crystal; space group; case; functional; result
AuAg3In; R3m; (11-20) surface, 5.9 Å film; HSE06; work function 4.18 eV
monoclinic InRh8Ca3; Cm; -; HSE06; density of states within about 0.4 eV of the Fermi level 0.629 states/eV per atom